An F atom (bonded to 3 Zr of the surface) of reacted CF2 (split into CF (on O and Zr) and F (on Zr)) on clean monoclinic ZrO2(-111) slab (coverage 0.75 per nm²) was studied in r2SCAN+rVV10 (remark: other products may be lower), where its minimum adsorbate–substrate bond length d(F–Zr) equals 2.07 Å, its d_max(F–Zr_surf) equals 2.72 Å and its vertical distance above the highest heavy atom of the adsorbate-free surface equals 0.2 Å.